According to DFT (PBEsol), YSc2In2N5 (Cm) (-1% biaxial strain in the (001) plane) has a longest Y–X distance (X = first-shell neighbor) of 2.385 angstrom and a lattice strain Δd/d_0 of the (001) planes of 0.788 %.